When Ba2CaNi3Sn3Ge6 (Fmm2) is calculated with SevenNet-l3i5 (machine-learned potential), the Hill-averaged shear modulus G_H is 19.12 GPa, the modulus of elasticity (Hill average) is 52.09 GPa, the highest Γ-point phonon frequency of the simulation cell is 210.7 cm-1, the ΔH_mix relative to BaNiSnGe₂ (I4mm) and CaNiSnGe₂ (I4mm) is 2.195 meV/atom, the ν_H is 0.362 and the longitudinal sound velocity v_l (polycrystalline) is 3.700 km/s. We ran PET-OMat-S (machine-learned potential) on Hf3Pd3BiSb2 (P-62m) and found that its Hill-averaged shear modulus G_H is 16.93 GPa, its modulus of elasticity (Hill average) is 48.48 GPa, its elastic stiffness constant C11 is 124.5 GPa, its elastic stiffness constant C12 is 114.8 GPa, its elastic stiffness constant C13 is 112.8 GPa and its elastic stiffness constant C33 is 146.5 GPa. We ran DFT (PBEsol) on Pb4CdS3Se2 (I4mm) and found that its Hill-averaged shear modulus G_H is 26.88 GPa, its modulus of elasticity (Hill average) is 69.64 GPa, its elastic stiffness constant C11 is 93.54 GPa, its elastic stiffness constant C12 is 56.02 GPa, its elastic stiffness constant C13 is 19.61 GPa and its elastic stiffness constant C33 is 132.9 GPa. When IrCu₃Al₆ (P3m1) is calculated with PET-OMAD-S (machine-learned potential), the Hill-averaged shear modulus G_H is 64.63 GPa, the modulus of elasticity (Hill average) is 163.7 GPa, the elastic stiffness constant C11 is 199.9 GPa, the elastic stiffness constant C12 is 83.93 GPa, the elastic stiffness constant C13 is 54.38 GPa and the elastic stiffness constant C33 is 266.9 GPa. When Ta2Mo5 (I4/mmm) is calculated with PET-MAD-S 1.6 (machine-learned potential), the Hill-averaged shear modulus G_H is 95.49 GPa, the modulus of elasticity (Hill average) is 243.1 GPa, the elastic stiffness constant C11 is 322.8 GPa, the elastic stiffness constant C12 is 105.9 GPa, the elastic stiffness constant C13 is 108.9 GPa and the elastic stiffness constant C33 is 313.3 GPa. We ran MACE-MPA-0 (machine-learned potential) on YZrBi (P4/nmm) and found that its Hill-averaged shear modulus G_H is 32.84 GPa, its modulus of elasticity (Hill average) is 87.16 GPa, its elastic stiffness constant C11 is 106.6 GPa, its elastic stiffness constant C12 is 84.01 GPa, its elastic stiffness constant C13 is 58.45 GPa and its elastic stiffness constant C33 is 141.5 GPa. When Na₂CdTiO₄ (I4̄) is calculated with MACE-MPA-0 (machine-learned potential), the Hill-averaged shear modulus G_H is 20.83 GPa, the modulus of elasticity (Hill average) is 55.86 GPa, the elastic stiffness constant C11 is 79.61 GPa, the elastic stiffness constant C12 is 43.15 GPa, the elastic stiffness constant C13 is 52.34 GPa and the elastic stiffness constant C33 is 71.84 GPa. We ran DFT (PBEsol) on InGa₂As₂Sb (Imm2) and found that its Hill-averaged shear modulus G_H is 31.56 GPa, its modulus of elasticity (Hill average) is 80.30 GPa, its ν_H is 0.272, its Vickers hardness H_V from an empirical formula is 4.765 GPa, its longitudinal sound velocity v_l (polycrystalline) is 4.279 km/s and its speed of sound (shear waves, polycrystal) is 2.393 km/s.